Computed values

| Formula | Method | d$_{min}$(C–Al), adsorbate C to surface Al [Å] | Intramolecular C–H bond length of the adsorbed species [Å] | Adsorbate C–C bond length [Å] |
|---|---|---|---|---|
| C$_{2}$H$_{2}$/NiAl(100) (Al-terminated) | rev-vdW-DF2 | 2.05 | 1.10 | 1.52 |